Computed values

| Crystal | Space group | Case | Functional | Mean density of states in a window of roughly ±0.4 eV centred on E_F [states/eV per atom] |
|---|---|---|---|---|
| Ge1 Si1 Zr3 | C2/m | Sb_Si center, sublattice concentration 1/6 | PBEsol | 0.683 |